Computed values

Calculations on Mo((CH3)3CN)2Cl2(ads) → Mo(CH3C(CH2)(CH3)N)((CH3)3CN)Cl2(ads) + H(ads) on the Mo(110) surface precovered with 14.3 Al atoms per nm² (simulation cell of 1.75 nm² in the surface plane) with r2SCAN+rVV10//rev-vdW-DF2 (remark: the same calculation in rev-vdW-DF2 missed its lab check on clean surfaces' barriers; an adsorbed state may be short-lived; it may split as it lands) yield an activation barrier from the adsorbed reactant of 0.95 eV. With PBEsol, we obtain for an isolated [110] wire in vacuum, 0.87 nm in diameter, of cubic Co [Fm-3m] (14 atoms in one repeat length) (remark: not checked against measurements) an excess energy over the bulk crystal (0 K) of 0.848 eV/atom and an excess energy per nominal surface area (0 K) of 2.85 J/m². With dielectric-dependent range-separated hybrid r2SCAN, we obtain for P_Cl in free-standing monolayer BiOCl (remark: one charge is never the lowest in HSE06 (negative U); such values missed their lab check) a transition level above valence band (-1/-2) of 3.09 eV, a transition level below conduction band (-1/-2) of 1.84 eV and a transition level relative to the vacuum level (-1/-2) of -5.72 eV. Calculations on the transition state of the gas-phase addition Ta((CH3)3CN)(N(CH3)2)3 + SiH2Cl2 → Ta(SiH2ClNC(CH3)3)(N(CH3)2)3Cl (singlet path, step 2 of 2) with ωB97X-D3(BJ) yield a magnitude of the imaginary frequency of 63 cm-1 and a total Hirshfeld charge on the first reactant's atoms of 0.27 e. With ωB97X-D3(BJ), we obtain for the pre-reaction complex of the gas-phase protolysis Ta(CH3O)3(OH)2 + H2O → Ta(CH3O)2(OH)3 + CH3OH (in the singlet electronic state) an entropy at 298 K and 1 bar relative to the separated reactants of -148.9 J/(mol K) and a total Hirshfeld charge on the first reactant's atoms of -0.16 e. With LAK on r2SCAN geometries, we obtain for an O atom (bonded to 4 Zn; 3.29 Å from the defect) at an O vacancy holding one H (charge +1; as H on metal; the missing O was bonded to 1 In and 2 Zn; nearest metals Zn at 1.7 Å, Zn at 1.7 Å, Zn at 2.8 Å, In at 3.0 Å and In at 3.3 Å) in amorphous InGaZnO_x (In/Ga/Zn molar ratio 1/1/4) (remark: such values missed their lab check; a learned potential made the glass; includes a lasting rearrangement of the glass) a quadrupole coupling C_Q of ¹⁷O of 2.44 MHz. Calculations on an O atom (bonded to O and 2 Ti of the surface) of adsorbed atomic O on bare (101) surface of anatase TiO2 (adsorbate coverage of 0.86 per nm²) with r2SCAN ΔSCF on r2SCAN+rVV10 geometries (remark: not checked against measurements) yield a core-level O 1s binding-energy shift (relative to O bonded to 2 H in gaseous H2O) of -1.83 eV, an initial-state part of the O 1s shift (relative to O bonded to 2 H in gaseous H2O) of 2.63 eV and a final-state (screening) part of the O 1s shift (relative to O bonded to 2 H in gaseous H2O) of -4.46 eV. With r2SCAN molecular dynamics, we obtain for the recoil ejection of NH4 from the surface of aminated monoclinic HfO2(001), with 3.8 bridging NH2 and 3.8 bridging OH per nm², then modified (added HCl: 5.7 per nm²) (kick along the outward normal to the group NH4 as a whole, which has no covalent bonds to the surface and whose N lies 0.54 Å below the highest atom, 1.06 nm² cell at 0 K, one trajectory after a recoil of 1.122 eV, the departing fragment being the kicked atoms with any ligands that hung on them, less any that have broken away) (remark: may be off, as the trajectory didn't conserve energy well) a force pulling the departing fragment back (at 175.3 fs) of 0.09 eV/Å. With rev-vdW-DF2, we obtain for substitutional Se on the S sublattice next to an adjacent V_S in the same S sublayer of unsupported monolayer 2H-MoS2 (remark: a lower bound, as the guest's own compounds aren't counted; not checked against measurements) a formation energy when neutral (Mo-rich, with Se from solid Se) of 0.56 eV and a formation energy when neutral (S-rich, with Se from solid Se) of 3.23 eV. With PBE0-D3(BJ)//ωB97X-D3(BJ), we obtain for the gas-phase formation of SiHClI2 and SnHCl3 from SiH2I2 and SnCl4 via ligand exchange (remark: not checked against measurements) a reaction enthalpy at 298 K of -19.9 kJ/mol. With rev-vdW-DF2, we obtain for the transition state for diffusion of O into the Ni-terminated δ-Ni2Si(100) surface (axes b < a < c, the most weakly bound atom of an adsorbed layer of 9.6 O atoms/nm² (5 per cell), with the others left on the surface, between its most stable site on the surface and that up to 2.15 Å deep) (remark: magnetic, but relaxed without spin; the highest saddle may be that of a move along the surface; the saddle leads to a state with another adatom moved) a height of O above the clean surface's top atoms of 0.36 Å, a distance from O to the nearest Si of 1.70 Å, a distance from O to the nearest Ni of 2.00 Å, a distance from O to the nearest other O of the layer of 2.49 Å and a Bader charge of O of -1.24 e. Calculations on the surface reaction SiCl3F* → SiCl3* + F* over ZrSi2(021), Si-terminated, axes c < a < b with optB88-vdW//rev-vdW-DF2 (remark: the same calculation in rev-vdW-DF2 missed its lab check; a lower path, on which other bonds change too, may exist; DFT didn't follow the whole path) yield an activation barrier from the adsorbed reactant of 0.69 eV and an energy of the transition state relative to the gas-phase reactant of 0.23 eV. With r2SCAN+rVV10, we obtain for the band of the symmetric C-H stretch of CH3 bonded to Si (3 modes per cell) at the reacting site after the step O-H* + SiMe3(NMe2) → O-SiMe3* + HNMe2 on fully OH-passivated Si(111) (one group on each first-layer atom) (lateral cell size 1.2 nm²) (remark: an idealized termination; the product may have lower forms) a harmonic wavenumber (intensity-weighted mean) of 3009 cm-1, an anharmonic wavenumber (Morse estimate) of 2882 cm-1 and a harmonic wavenumber with D in place of H of 2162 cm-1. Calculations on an MFM capacitor at 0 V (ferroelectric: Pca21 Hf0.5Zr0.5O2 (001), both electrodes: Si-terminated CoSi2 (001)) (8 cation planes thick, ordered alloy, fluorite-type CoSi2 strained to fit the film, abrupt single-domain model, polarization counted from cubic fluorite, with 1/2 N added for each outermost cation at its top interface, polarized toward the top interface) with RPBE on r2SCAN+rVV10 geometries (remark: the same calculation in HSE06 missed its lab check; the electrode is strained by up to 5.1%) yield an electron barrier (interface that the polarization points away from) of 1.29 eV, an electron barrier (interface that the polarization points toward) of 0.88 eV, a hole barrier (interface that the polarization points away from) of 2.85 eV and a hole barrier (interface that the polarization points toward) of 3.26 eV. With LAK on r2SCAN geometries, we obtain for Pmc21 MgZnO2 doped with 1.3×10^21 cm^-3 Nb on Mg sites (6.25% substitution) (ordered alloy, neutral dopants in a periodic supercell, undoped r2SCAN lattice parameters, without SOC) (remark: not checked against measurements) a Fermi level above the conduction band edge (undoped host with as many electrons in jellium) of 1.086 eV. Calculations on a single Ni adatom on Ta(110) under 1.5% of biaxial tension with RPBE (remark: the same calculation in r2SCAN+rVV10 missed its lab check on metal adatoms) yield an adsorption energy from the free atom (negative if bound) of -4.544 eV.